Simulation summary

Formula	Symmetry	System	Functional	Result
ScPd5Ag2	-	(100) surface slab, film thickness ca. 8 Å, Miller indices {110} referred to the underlying tetragonal lattice	PBEsol	electronic density of states near the Fermi level (within about 0.2 eV) 0.568 states/eV per atom
HfRuCoAl	F-43m, #216	-	MS-PBEl	electronic density of states near the Fermi level (within about 0.4 eV) 0.138 states/eV per atom